Calculated properties

We ran SCAN+rVV10 on LaAuO (11-20) (space group No. 166) (t_film = 4.1 Å) and found that its ionization potential is 4.31 eV.
We ran DFT (r2SCAN) on CsTl2NbTe4 (001) (space group No. 121) (t_film = 9.0 Å) and found that its ionization potential is 5.51 eV.
We ran hybrid DFT (HSE06) on a (101) film of Ca3W2N6 (about 8 Å thick (on the ordered crystal's own axes), with P for the outermost N) and found that its ionization potential is 5.50 eV.
We ran r²SCAN+rVV10 on an isolated sheet of NiS6F2 (space group No. 12) (2 monolayers) (remark: not the ground state) and found that its ionization potential is 5.94 eV.
When Cs2Ga2As2O (110) (space group No. 12) (t_film = 11.4 Å) is calculated with HISS+SOC, the ionization potential is 3.45 eV.
We ran HISS on a (001) film of AuBiO2 (about 12 Å thick (on the ordered crystal's own axes), with Y for the outermost Bi) and found that its ionization potential is 5.13 eV.
We ran N12-SX on Sr4CaO5 (001) (space group No. 87) (t_film = 5.1 Å) and found that its ionization potential is 4.11 eV.
When AgInSTe (010) (space group No. 9) (t_film = 13.0 Å) is calculated with DFT (LDA), the ionization potential is 5.65 eV.
When B3PAsSb (010) (space group No. 8) (t_film = 8.5 Å) is calculated with hybrid DFT (HSE06), the ionization potential is 5.75 eV.
We ran DFT (r2SCAN) on CsRbIn2O2 (010) (space group No. 8) (t_film = 5.3 Å) (remark: doubtful: the cells may differ in a second way, such as a distortion that only some of them made, so their differences needn't come from the stated change) and found that its ionization potential is 2.90 eV.
When S_Se (3-fold site) in a sheet of hafnium triselenide (HfSe3) (1 of 48 replaced) is calculated with DFT (r2SCAN), the ionization potential is 5.59 eV.
We ran DFT (PBEsol) on a (11-20)-cut slab of GaAl3P3As (slab thickness of about 10 Å, indexed in the ordered cell, As atoms nearest the surface replaced with N) and found that its ionization potential is 5.58 eV.